Calculations on solid HgI2 (layered structure, space group P42/nmc, 2 formula units per primitive cell) with r2SCAN-D4//rev-vdW-DF2 (remark: the same calculation in rev-vdW-DF2 missed its lab check on differences between like compounds; melting and decomposition are ignored; the volume may be wrong, to judge by measurements) yield a log₁₀[p$_{vap}$(25 °C)/Pa] of -0.2, a log₁₀[p$_{vap}$(100 °C)/Pa] of 2.4, a log₁₀[p$_{vap}$(150 °C)/Pa] of 3.7, a log₁₀[p$_{vap}$(200 °C)/Pa] of 4.6 and a T$_{sub}$(P$_{vap}$ = 1 Torr) of 362 K. With PBE0-D4//rev-vdW-DF2, we obtain for solid Ni(tmeda)(acac)2 (molecular crystal, space group Pc, 2 formula units per primitive cell) (remark: the same calculation in rev-vdW-DF2 missed its lab check on differences between like compounds; melting and decomposition are ignored; this method overstates metal-organics' vapor pressures, on average over tenfold) a log₁₀[p$_{vap}$(25 °C)/Pa] of 1.0, a log₁₀[p$_{vap}$(50 °C)/Pa] of 2.4, a log₁₀[p$_{vap}$(100 °C)/Pa] of 4.5, a log₁₀[p$_{vap}$(150 °C)/Pa] of 6.1 and a T$_{sub}$(P$_{vap}$ = 1 Torr) of 318 K. Calculations on solid Y(hfac)3(C4H6N2)2 (C4H6N2 has SMILES Cn1ccnc1) (hypothetical molecular crystal isostructural with the Dy analogue, space group C2/c, 2 f.u. per primitive cell, ordered approximation to a disordered crystal) with rev-vdW-DF2 (remark: this method missed its lab check on differences between like compounds; melting and decomposition are ignored; this method overstates metal-organics' vapor pressures, on average over tenfold; a very soft mode may overstate the entropy and pressure; this functional's sublimation energies depend on the pseudopotentials) yield a log₁₀[p$_{vap}$(25 °C)/Pa] of -4.6, a log₁₀[p$_{vap}$(75 °C)/Pa] of -0.6, a log₁₀[p$_{vap}$(125 °C)/Pa] of 2.3, a log₁₀[p$_{vap}$(175 °C)/Pa] of 4.6 and a T$_{sub}$(P$_{vap}$ = 1 Torr) of 394 K. Calculations on solid Hg(SiMe3)2 (molecular crystal, space group Ccce, 4 formula units per primitive cell) with r2SCAN+rVV10//rev-vdW-DF2 (remark: the same calculation in rev-vdW-DF2 missed its lab check on differences between like compounds; melting and decomposition are ignored; a very soft mode may overstate the entropy and pressure) yield a log₁₀[p$_{vap}$(25 °C)/Pa] of -0.6, a log₁₀[p$_{vap}$(75 °C)/Pa] of 1.7, a log₁₀[p$_{vap}$(125 °C)/Pa] of 3.5 and a T$_{sub}$(P$_{vap}$ = 1 Torr) of 358 K. With r2SCAN-D4//rev-vdW-DF2, we obtain for solid Pt(C8H8F6NO2)2 (C8H8F6NO2 has SMILES COCCN=C(C=C([O-])C(F)(F)F)C(F)(F)F) (hypothetical molecular crystal isostructural with the Pd analogue, space group P$\bar{1}$, 2 f.u. per primitive cell, ordered approximation to a disordered crystal) (remark: the same calculation in rev-vdW-DF2 missed its lab check on differences between like compounds; melting and decomposition are ignored; this method overstates metal-organics' vapor pressures, on average over tenfold) a log₁₀[p$_{vap}$(25 °C)/Pa] of -3.4, a log₁₀[p$_{vap}$(75 °C)/Pa] of -0.1, a log₁₀[p$_{vap}$(125 °C)/Pa] of 2.3, a log₁₀[p$_{vap}$(175 °C)/Pa] of 4.2 and a T$_{sub}$(P$_{vap}$ = 1 Torr) of 394 K. With rev-vdW-DF2, we obtain for solid Zr(C11H19O2)4 (C11H19O2 has SMILES CC(C)C(=O)C=C([O-])CC(C)(C)C) (molecular crystal, SG C2/c, 2 f.u./primitive cell, hypothetical packing modeled on the Hf analog) (remark: this method missed its lab check on differences between like compounds; melting and decomposition are ignored; this method overstates metal-organics' vapor pressures, on average over tenfold; a very soft mode may overstate the entropy and pressure; this functional's sublimation energies depend on the pseudopotentials) a log₁₀[p$_{vap}$(25 °C)/Pa] of -13.1, a log₁₀[p$_{vap}$(200 °C)/Pa] of -0.1, a log₁₀[p$_{vap}$(250 °C)/Pa] of 2.0, a log₁₀[p$_{vap}$(300 °C)/Pa] of 3.7 and a T$_{sub}$(P$_{vap}$ = 1 Torr) of 528 K. With r2SCAN-D4//rev-vdW-DF2, we obtain for solid AlCe(OtBu)7 (molecular crystal, space group R3, 1 formula unit per primitive cell) (remark: the same calculation in rev-vdW-DF2 missed its lab check on differences between like compounds; melting and decomposition are ignored; this method overstates metal-organics' vapor pressures, on average over tenfold) a log₁₀[p$_{vap}$(25 °C)/Pa] of -3.8, a log₁₀[p$_{vap}$(175 °C)/Pa] of 3.6, a log₁₀[p$_{vap}$(225 °C)/Pa] of 5.0, a log₁₀[p$_{vap}$(275 °C)/Pa] of 6.2 and a T$_{sub}$(P$_{vap}$ = 1 Torr) of 407 K. With r2SCAN-D4//rev-vdW-DF2, we obtain for solid Fe(C5H4Cl)2 (C5H4Cl has SMILES Clc1cc[cH-]c1) (molecular solid, C2/c, 2 f.u. per primitive cell) (remark: the same calculation in rev-vdW-DF2 missed its lab check on differences between like compounds; melting and decomposition are ignored; this method overstates metal-organics' vapor pressures, on average over tenfold) a log₁₀[p$_{vap}$(25 °C)/Pa] of 1.1, a log₁₀[p$_{vap}$(50 °C)/Pa] of 2.3, a log₁₀[p$_{vap}$(100 °C)/Pa] of 4.1, a log₁₀[p$_{vap}$(150 °C)/Pa] of 5.4 and a T$_{sub}$(P$_{vap}$ = 1 Torr) of 320 K. Calculations on solid In2(C5H10N)2(Me)4 (C5H10N has SMILES [NH-]C1CCCC1) (molecular crystal, space group P21, hypothetical packing copied from the Al analogue) with r2SCAN+rVV10//rev-vdW-DF2 (remark: the same calculation in rev-vdW-DF2 missed its lab check on differences between like compounds; melting and decomposition are ignored; the real compound may be bridged, and far less volatile) yield a log₁₀[p$_{vap}$(25 °C)/Pa] of -3.4, a log₁₀[p$_{vap}$(50 °C)/Pa] of -1.7, a log₁₀[p$_{vap}$(100 °C)/Pa] of 1.1, a log₁₀[p$_{vap}$(150 °C)/Pa] of 3.2 and a T$_{sub}$(P$_{vap}$ = 1 Torr) of 396 K. Calculations on solid Os(C7H7O)(C5H5) (C7H7O has SMILES CC([O-])=C1C=CC=C1) (molecular crystal, SG P21/c, 4 f.u./primitive cell, hypothetical packing modeled on the Ru analog) with rev-vdW-DF2 (remark: this method missed its lab check on differences between like compounds; melting and decomposition are ignored; this method overstates metal-organics' vapor pressures, on average over tenfold; this functional's sublimation energies depend on the pseudopotentials) yield a log₁₀[p$_{vap}$(25 °C)/Pa] of -2.7, a log₁₀[p$_{vap}$(75 °C)/Pa] of 0.1, a log₁₀[p$_{vap}$(125 °C)/Pa] of 2.1, a log₁₀[p$_{vap}$(175 °C)/Pa] of 3.7 and a T$_{sub}$(P$_{vap}$ = 1 Torr) of 398 K. Calculations on solid In3(C2H6Sb)3(Me)6 (C2H6Sb has SMILES [CH3][Sb-][CH3]) (molecular crystal, space group P21/c, 4 formula units per primitive cell) with PBE0-D4//rev-vdW-DF2 (remark: the same calculation in rev-vdW-DF2 missed its lab check on differences between like compounds; melting and decomposition are ignored; this method overstates metal-organics' vapor pressures, on average over tenfold; a very soft mode may overstate the entropy and pressure) yield a log₁₀[p$_{vap}$(50 °C)/Pa] of -0.2. With rev-vdW-DF2, we obtain for solid Re(C10H8N)(CO)3 (C10H8N has SMILES C1=C[N-]C(=C2C=CC=C2)C=C1) (molecular crystal, space group P21/c, 4 formula units per primitive cell) (remark: this method missed its lab check on differences between like compounds; melting and decomposition are ignored; this method overstates metal-organics' vapor pressures, on average over tenfold; a very soft mode may overstate the entropy and pressure; this functional's sublimation energies depend on the pseudopotentials) a log₁₀[p$_{vap}$(25 °C)/Pa] of -2.4, a log₁₀[p$_{vap}$(50 °C)/Pa] of -0.8, a log₁₀[p$_{vap}$(100 °C)/Pa] of 1.7, a log₁₀[p$_{vap}$(150 °C)/Pa] of 3.5 and a T$_{sub}$(P$_{vap}$ = 1 Torr) of 384 K.